Computed values

| Compound | Symmetry | System | Functional | Remark | Surface energy [J/m²] |
|---|---|---|---|---|---|
| Ta7WSi16 | P3121 | (10-10) surface | GGA-PBEsol | - | 2.53 |
| GaAl3B5 | P-6m2, hexagonal | (0001) face | r²SCAN | - | 0.62 |
| (NH4)3RbSn4Cl12 | P1, triclinic | (01-1) face | r²SCAN | perhaps lowered by a distortion | 0.12 |
| HgGa2O4 | C2/m, monoclinic | (100) face | r²SCAN | - | 0.81 |